GW (G0W0@PBEsol) gives trigonal Ga2Cu3ScO6 [P-3m1] a calculated band gap of 2.17 eV.
vdW-DF-cx predicts that ZrTaGa4Al6 [I-42m] has a calculated band gap of 0.00 eV.